compound	space group	method	remark	energy of mixing ΔE_mix (reference states: NbSe₂ and NbS₂, both in space group P3̄m1) [meV per atom]
Nb4SeS7	P3m1	MACE-MPA-0 (machine-learned potential)	doubtful: it includes the strain energy of another functional's geometry	-4.227